DFT results

The reaction Ta-N + HBr → Ta-Br + H-N of one molecule with one Ta-N bond in Ta3N5 glass (at one 1.94 Å bond selected for low product energy, attacked Ta coordinated by 5 N, leaving N by 3 Ta, Ta–N–Ta angles of 100° and 102° to the breaking bond) was studied in PBE0-D3(BJ) on r²SCAN+rVV10 geometries (remark: a learned potential made the glass; the molecule falls apart with no barrier; the attacked bond doesn't fully break), where its calculated Γ–Γ gap of the periodic cell in the product configuration equals 2.99 eV.
Within PBE0-D3(BJ) on r²SCAN+rVV10 geometries, the reaction Hf-O + H2 → Hf-H + H-O of one molecule with one Hf-O bond in HfAl2O5 glass (local geometry of one site selected for a low transition state: Hf–O 1.93 Å, Hf–O–Hf 150°, 7 O nearest neighbours at the attacked Hf, 2 Hf at the leaving O) (remark: a learned potential made the glass) is found to have a calculated electronic gap of the cell at k = 0 before the gas molecule enters of 6.57 eV and a calculated band gap Eg of the simulation cell (Γ point, pre-reactive complex) of 6.53 eV.
The reaction Zn-O + NH3 → Zn-NH2 + H-O of one molecule with one Zn-O bond in ZnSnO3 glass (one Zn–O bond (2.01 Å, chosen for a low saddle-point energy), Zn under attack 4-fold coordinated by O, leaving O shared by 2 Sn and 1 Zn at 98° and 132° to the bond) was studied in PBE0-D3(BJ) on r²SCAN+rVV10 geometries (remark: a learned potential made the glass; a higher saddle may lie on the way), where its calculated HOMO–LUMO gap of the transition-state cell at Γ equals 3.02 eV.
The reaction B-N + HBr → B-Br + H-N of one molecule with one B-N bond in amorphous sp²-bonded BN (at one 1.48 Å bond picked as typical, with the attacked B bonded to 3 N, and the leaving N to 3 B at angles of 105° and 108° to the bond) was studied in PBE0-D3(BJ) on r²SCAN+rVV10 geometries (remark: the glass is a bond-switching model), where its calculated electronic gap of the cell at k = 0 before the gas molecule enters equals 4.25 eV, its calculated band gap Eg of the simulation cell (Γ point, pre-reactive complex) equals 4.20 eV and its calculated Γ–Γ gap of the periodic cell in the product configuration equals 4.35 eV.
Within PBE0-D3(BJ) on r²SCAN+rVV10 geometries, the reaction Sr-O + NH3 → Sr-NH2 + H-O of one molecule with one Sr-O bond in SrTiO3 glass (a 2.61-Å bond chosen so that the product is low in energy, with 8 O on the attacked Sr and 1 Ti plus 3 Sr on the leaving O at 87°, 104° and 159° to the bond) (remark: a learned potential made the glass; the attacked bond doesn't fully break) is found to have a calculated HOMO–LUMO gap of the transition-state cell at Γ of 5.56 eV and a calculated Γ–Γ gap of the periodic cell in the product configuration of 5.27 eV.
Within r²SCAN+rVV10, the reaction Si-O + CH3OH → Si-OCH3 + H-O of one molecule with one Si-O bond in La2Si2O7 glass (at one 1.63 Å bond picked for a low transition state and for a low product, with the attacked Si bonded to 4 O, and the leaving O to 1 Si and 2 La at angles of 100° and 130° to the bond) (remark: a learned potential made the glass) is found to have a calculated electronic gap of the cell at k = 0 before the gas molecule enters of 4.51 eV, a calculated band gap Eg of the simulation cell (Γ point, pre-reactive complex) of 4.58 eV and a calculated Γ–Γ gap of the periodic cell in the product configuration of 4.79 eV.
The reaction Na-O + NH3 → Na-NH2 + H-O of one molecule with one Na-O bond in Na2Si2O5 glass (for cleavage of one typical Na–O bond of length 2.24 Å, Na center bound to 5 O, departing O bound to 1 Si and 3 Na, angles at O of 86°, 116° and 120° to the bond) was studied in PBE0-D3(BJ) on r²SCAN+rVV10 geometries (remark: a learned potential made the glass), where its calculated electronic gap of the cell at k = 0 before the gas molecule enters equals 6.20 eV and its calculated band gap Eg of the simulation cell (Γ point, pre-reactive complex) equals 5.99 eV.
Within PBE0-D3(BJ) on r²SCAN+rVV10 geometries, the reaction W-O + NH3 → W-NH2 + H-O of one molecule with one W-O bond in WO3 glass (one bond selected for low E_product, r = 1.83 Å, θ(W–O–W) = 112°, nearest neighbors of attacked W: 6 O, of leaving O: 2 W) (remark: a learned potential made the glass; its cells are open ones, with large voids; the attacked bond doesn't fully break) is found to have a calculated HOMO–LUMO gap of the transition-state cell at Γ of 3.76 eV and a calculated Γ–Γ gap of the periodic cell in the product configuration of 3.74 eV.
Within PBE0-D3(BJ) on r²SCAN+rVV10 geometries, the reaction Ga-O + H2S → Ga-SH + H-O of one molecule with one Ga-O bond in Ga2O3 glass (at a typical 1.88 Å bond making Ga–O–Ga angles of 123° and 136°, target Ga bonded to 4 O, leaving O to 3 Ga) (remark: a learned potential made the glass; the molecule falls apart with no barrier) is found to have a calculated Γ–Γ gap of the periodic cell in the product configuration of 3.98 eV.
The reaction Si-O + CH3OH → Si-OCH3 + H-O of one molecule with one Si-O bond in low-k organosilicate glass (SiCOH) with a 1:1 CH3:Si ratio (Si22C22O33H66 supercell) (attack at the Si of one SiO3C1 unit, 1.63 Å bond taken as typical, leaving O shared by 2 Si with a bridging angle of 130°) was studied in PBE0-D3(BJ) on r²SCAN+rVV10 geometries (remark: the glass is a bond-switching model), where its calculated electronic gap of the cell at k = 0 before the gas molecule enters equals 7.65 eV, its calculated band gap Eg of the simulation cell (Γ point, pre-reactive complex) equals 7.29 eV, its calculated HOMO–LUMO gap of the transition-state cell at Γ equals 7.59 eV and its calculated Γ–Γ gap of the periodic cell in the product configuration equals 7.66 eV.
Within PBE0-D3(BJ) on r²SCAN+rVV10 geometries, the reaction Si-N + CH3OH → Si-OCH3 + H-N of one molecule with one Si-N bond in Si2N2O glass (single representative site, d(Si–N) = 1.75 Å, attacked Si coordination: 1 O + 3 N, leaving N coordination: 3 Si, ∠Si–N–Si = 87° and 134° to the breaking bond) (remark: a learned potential made the glass; the attacked bond doesn't fully break) is found to have a calculated HOMO–LUMO gap of the transition-state cell at Γ of 5.95 eV and a calculated Γ–Γ gap of the periodic cell in the product configuration of 5.80 eV.
Within PBE0-D3(BJ) on r²SCAN+rVV10 geometries, the reaction Mg-O + HF → Mg-F + H-O of one molecule with one Mg-O bond in MgAl2O4 glass (one Mg–O bond (2.01 Å, chosen for a low saddle-point energy), Mg under attack 5-fold coordinated by O, leaving O shared by 2 Al and 1 Mg at 98° and 151° to the bond) (remark: a learned potential made the glass; the attacked bond doesn't fully break) is found to have a calculated HOMO–LUMO gap of the transition-state cell at Γ of 6.15 eV and a calculated Γ–Γ gap of the periodic cell in the product configuration of 6.20 eV.
The reaction In-O + HBr → In-Br + H-O of one molecule with one In-O bond in amorphous In2O3 (at one 2.06 Å bond picked for a low transition state, with the attacked In bonded to 5 O, and the leaving O to 3 In at angles of 119° and 122° to the bond) was studied in PBE0-D3(BJ) on r²SCAN+rVV10 geometries (remark: a learned potential made the glass), where its calculated electronic gap of the cell at k = 0 before the gas molecule enters equals 2.79 eV.
Within PBE0-D3(BJ) on r²SCAN+rVV10 geometries, the reaction Si-O + H2S → Si-SH + H-O of one molecule with one Si-O bond in amorphous SiO2 with one OH group to six Si (modelled as Si36O75H6) (at one 1.61 Å bond picked for a low transition state, with the attacked Si bonded to 4 O, and the leaving O to 2 Si at an angle of 140° to the bond) (remark: the glass is a bond-switching model; the highest of 2 saddles) is found to have a calculated HOMO–LUMO gap of the transition-state cell at Γ of 6.39 eV.
The reaction Si-O + HCl → Si-Cl + H-O of one molecule with one Si-O bond in Si4O5N2 glass (attack at the Si of one SiO3N1 unit, 1.62 Å bond taken as typical, leaving O shared by 2 Si with a bridging angle of 124°) was studied in PBE0-D3(BJ) on r²SCAN+rVV10 geometries (remark: a learned potential made the glass; the attacked bond doesn't fully break), where its calculated HOMO–LUMO gap of the transition-state cell at Γ equals 6.68 eV and its calculated Γ–Γ gap of the periodic cell in the product configuration equals 6.68 eV.
Within PBE0-D3(BJ) on r²SCAN+rVV10 geometries, the reaction Ge-Ge + CH3OH → Ge-OCH3 + H-Ge of one molecule with one Ge-Ge bond in amorphous GeSe (at one 2.72 Å bond picked as typical, with the attacked Ge bonded to 2 Se and 1 Ge, and the leaving Ge to 2 Se and 2 Ge at angles of 114°, 115° and 127° to the bond) (remark: a learned potential made the glass) is found to have a calculated electronic gap of the cell at k = 0 before the gas molecule enters of 1.99 eV, a calculated band gap Eg of the simulation cell (Γ point, pre-reactive complex) of 2.07 eV, a calculated HOMO–LUMO gap of the transition-state cell at Γ of 2.08 eV and a calculated Γ–Γ gap of the periodic cell in the product configuration of 2.16 eV.